{"compound": "the second transition state in the aqueous cleavage of the Si-N bond of SiF2-NH in the ring SiF2NH(SiH2NH)3 (a cluster model of silicon nitride) by HF with H3O⁺", "system": "3 further explicit waters, etchant at 1 mol/L, its parts already together, associative path; at this point: H transfer", "method": "B3LYP-D4/C-PCM", "internuclear distance of the scissile Si–N bond to the leaving group [angstrom]": 1.788, "imag. freq. (abs. value) [cm⁻¹]": 875}
{"compound": "Cl-transfer step from adsorbed Al(CH3)2Cl to the Co(0001) surface, Al(CH3)2Cl* → Al(CH3)2* + Cl*", "method": "RPBE//rev-vdW-DF2", "remark": "it probably has a faster way to split; only an estimate, as no saddle converged; a reactant or product has no intact minimum; further bonds break past the saddle", "E_TS − E(gas-phase reactant) [eV]": 0.84}
{"compound": "alpha-AlF3 (01-12), 5-fold coordinated site", "system": "ligand transfer F* + SOCl2 → Cl* + SOFCl, which hands Cl to a top Al atom (originally bonded to 5 F), 1.92 nm² cell", "method": "r2SCAN+rVV10", "r(Cl-Al) at the TS, bond formed [angstrom]": 2.20, "r(S-F) at the TS, bond formed [angstrom]": 2.19, "sulfur-chlorine distance in the transition-state geometry, for the bond that breaks [angstrom]": 3.30, "fluorine-aluminum distance in the transition-state geometry, for the bond that breaks [angstrom]": 1.75, "lower-bound estimate of the imaginary harmonic frequency at the transition state [cm⁻¹]": 128}
{"compound": "amorphous Al2O3 with 7.2 F atoms/nm²", "system": "surface Al atom (bonded to 4 O and F, and to O of the adsorbate; 1.9 Å below the adsorbate-free surface's top heavy atom) beside intact adsorbed CO2, coverage 0.90 per nm²", "method": "r2SCAN on r2SCAN+rVV10 geometries", "remark": "one small patch, and a learned potential made the glass; the surface is metastable, as it has a lower form", "Bader charge on Al in the ground state [e]": 2.53, "Bader charge of Al with the core hole (hole charge included) [e]": 2.99}